DFT results

We ran r2SCAN+rVV10 on Ta5NbTe12 in C2/m and found that its average QTAIM charge of Ta is 1.32 e, its average QTAIM charge of Nb is 1.21 e and its average QTAIM charge of Te is -0.65 e.
We ran DFT-r2SCAN on Sc4Ni2PtCu in R-3m and found that its L* value is 68, its CIE a* is 2, its CIELAB yellow-blue coordinate b* is 7 and its metric chroma C*ab is 7.